1. GaNi$_4$Pt$_4$, (100) thin film, around 8 Å in thickness, indices relative to the ordered structure's axes: DFT (LDA) work function 4.97 eV
2. Al$_3$SrSi (I4mm), germanium replacing silicon, substituted fraction x = 1/5: optB88-vdW (remark: doubtful: it includes the strain energy of another functional's geometry) substitution energy -0.18 eV
3. (100) UPTe surface (I4/mmm), film thickness 8.0 Å: rVV10 work function 5.03 eV
4. Sc2Zr3N4 (P-3m1), Bi substituting for Sc, 1 in 8: DFT (LDA) density of states within about 0.4 eV of the Fermi level 0.386 states/eV per atom